O at the Σ5 (001) twist grain boundary in fcc Cu, 1.56 solute atoms per nm² by RPBE (remark: the same calculation in r2SCAN missed its lab check) -> segregation energy from its most stable site in bulk Cu (negative if bound) (most stable site) -0.72 eV